| compound | case | theory | r_min(Cr–F), charge state q = +3 [Å] | r_min(Cr–F), charge state q = +2 [Å] | r_min(Cr–F), charge state q = +1 [Å] | r_min(Cr–F), charge state q = -1 [Å] | r_min(Cr–F), charge state q = -3 [Å] | r_min(Cr–Ca), charge state q = -4 [Å] |
|---|---|---|---|---|---|---|---|---|
| fluorite CaF2 | chromium interstitial (Cr_i) | HSE06 | 1.93 | 2.03 | 2.34 | 2.28 | 2.35 | 2.65 |